First-principles data

| crystal | space group | theory | result |
|---|---|---|---|
| C8H12N2O8Zn | P21/c | hybrid DFT (HSE06) | calculated energy gap 3.1 eV |
| Al4InRh5 | P4/mmm | DFT (r2SCAN) | Bader partial charge averaged over Rh sites -1.79 e; Bader partial charge averaged over In sites 0.60 e; Bader partial charge averaged over Al sites 2.09 e |
| double perovskite WCoBa2O6 | - | r2SCAN+U shifted to the HSE06 gap | E_onset (direct absorption, α = 10/μm) 4.28 eV; direct contribution to the absorption coefficient at 589 nm 0.00 per μm; ideal solar cell efficiency for a 0.5 μm thick absorber with direct absorption only 0.3 % |
| SrAuGa | P63/mmc | DFT (r2SCAN) | average volume per atom 25 Å³ per atom |
| Ni5CaP2 | Immm | DFT (r2SCAN) | electron occupation of the 3d subshell per nickel atom 8.9; centre of gravity of the occupied Ni 3d states with respect to the Fermi energy -2.21 eV; electron occupation of the 3p subshell per phosphorus atom 4.0; centre of gravity of the occupied P 3p states with respect to the Fermi energy -5.35 eV |
| calcium pyrovanadate | C2/m | DFT (r2SCAN) | elastic stiffness constant C44 46.1 GPa; elastic stiffness constant C55 45.3 GPa; elastic stiffness constant C66 30.7 GPa; elastic stiffness constant C15 -10.4 GPa; elastic stiffness constant C25 22.6 GPa; elastic stiffness constant C35 5.8 GPa |
| Bi2Pd15Sr2 | R-3m | DFT (r2SCAN) | PDOS(EF) of strontium 4d orbitals per eV per atom of Sr 0.19; PDOS(EF) of palladium 4d orbitals per eV per atom of Pd 1.05; PDOS(EF) of bismuth 6s orbitals per eV per atom of Bi 0.042; PDOS(EF) of bismuth 6p orbitals per eV per atom of Bi 0.35 |
| PdYSb | P63mc | DFT (r2SCAN) | CIE 1976 lightness 74; a* coordinate in CIELAB color space -1; b* (CIELAB color) -3; metric chroma C*ab 3 |
| LaY(PO4)2 | P-3m1 | hybrid DFT (HSE06) | calculated smallest direct band-gap energy Eg,dir 6.09 eV; calculated band gap including spin-orbit coupling 6.08 eV |
| Pd8Fe2Sc | C2/m | DFT (r2SCAN) | electron occupation of the 3d subshell per scandium atom 1.7; centre of gravity of the occupied Sc 3d states with respect to the Fermi energy -2.82 eV; electron occupation of the 3d subshell per iron atom 6.4; centre of gravity of the occupied Fe 3d states with respect to the Fermi energy -3.91 eV; electron occupation of the 4d subshell per palladium atom 9.3; centre of gravity of the occupied Pd 4d states with respect to the Fermi energy -3.00 eV |
| WMo2Se2S4 | P-6m2 | r2SCAN+rVV10 shifted to the HSE06 gap | calculated absorption onset energy minus bandgap 0.87 eV; E_onset (direct absorption, α = 10/μm) 2.09 eV; direct contribution to the absorption coefficient at 589 nm 11 per μm; ideal solar cell efficiency for a 0.5 μm thick absorber with direct absorption only 12.3 % |
| Al2Ca5Sb | I4/mcm | DFT (r2SCAN) | rigidity modulus 20.1 GPa; tensile modulus 50.0 GPa; Poisson coefficient 0.25; density ρ 2.55 g cm⁻³; K 32.1 GPa; universal anisotropy index (5G_V/GR + KV/KR − 6) 1.1 |
| MnZrAs2 | P4/nmm | DFT (r2SCAN) | bulk modulus K 110 GPa |
| La4SBr5 | C2/m | r2SCAN+rVV10 | main component Vzz of the EFG tensor at S 1.46 ×10²¹ V/m²; EFG asymmetry parameter η at the S site 0.25; magnitude of the S quadrupole coupling constant 2.45 MHz; highest-frequency S NQR line 1.24 MHz |
| MoW4V | P-3m1 | DFT (r2SCAN) | imaginary part of the dielectric constant due to interband transitions at 0.5 eV 33; imaginary part of the dielectric constant due to interband transitions at 0.75 eV 22; imaginary part of the dielectric constant due to interband transitions at 1 eV 34; imaginary part of the dielectric constant due to interband transitions at 1.25 eV 35; imaginary part of the dielectric constant due to interband transitions at 1.5 eV 32; imaginary part of the dielectric constant due to interband transitions at 2 eV 24 |
| Rb2KBP2 | C2/c | r2SCAN+rVV10 | electron occupation of the 4p subshell per rubidium atom 6.0; occupied Rb 4p band centre relative to the VBM -11.50 eV; electron occupation of the 3p subshell per potassium atom 6.0; occupied K 3p band centre relative to the VBM -14.56 eV; electron occupation of the 2p subshell per boron atom 2.6; electron occupation of the 3p subshell per phosphorus atom 4.2 |
| YBaGe4N7 | P63mc | DFT (r2SCAN) | Bader partial charge averaged over Ba sites 1.51 e; Bader partial charge averaged over Y sites 2.18 e; Bader partial charge averaged over Ge sites 2.04 e; Bader partial charge averaged over N sites -1.69 e |
| scandium phosphate | Cmcm | r2SCAN shifted to the HSE06 gap | index of refraction for a-polarized light (589 nm) 1.71; refractive index along the b axis at 589 nm 1.80; RI at 589 nm (along c) 1.76 |
| Ni4La2SbP3 | P-4m2 | DFT (r2SCAN) | Fermi-level density of states 0.43 per eV per atom |
| ErHoNCl3 | C2/m | r2SCAN+rVV10 | m*_DOS (electrons) 1.5 m_0; NC (300 K) 4.8e+19 cm⁻³; energy distance from the lowest conduction band to the next 1.46 eV; hole effective mass mh* 2.4 m_0; m*_DOS,h 8.0 m_0; 300 K effective density of valence-band states NV 5.7e+20 cm⁻³ |
| K3Sr2PuO6 | C2/m | DFT (r2SCAN) | unsigned on-site spin magnetic moment (Pu, w/ SOC) 2.59 Bohr magnetons |
| Cs3SbBr7 | P4/mbm | r2SCAN+rVV10 | net magnetization 0.0 μ_B/atom |
| Ga2Ca5As6 | Pbam | DFT (r2SCAN) | energy spacing of the two uppermost valence bands 0.00 eV |
| Ir4RhCa2B4 | Fmmm | DFT (r2SCAN) | main component Vzz of the EFG tensor at Ca -2.91 ×10²¹ V/m²; EFG asymmetry parameter η at the Ca site 0.83; magnitude of the Ca quadrupole coupling constant 2.87 MHz; highest-frequency Ca NQR line 0.570 MHz; main component Vzz of the EFG tensor at Rh 7.42 ×10²¹ V/m²; EFG asymmetry parameter η at the Rh site 0.69 |